DFT results

According to DFT (PBEsol), Ge3AsO4F3 [R3, no. 146] (at a pressure of 8 GPa) has a volume of 12.9 Å³ per atom.
At the DFT-LDA level, CsCl-type SrTe shows a median energy of the optical transitions of 4.066 eV and a hole mass (harmonic mean over directions) of 0.261 m_e.
According to MACE-MPA-0 (machine-learned potential), Au2ZnIn3 [Pn-3m] has a formation energy of -0.20 eV per atom.
According to DFT-LDA, MgHg2S3 [Cm, no. 8] (Cm site ordering) (remark: doubtful: it includes the strain energy of another functional's geometry) has an energy relative to the Cc order of 1.273 meV/atom.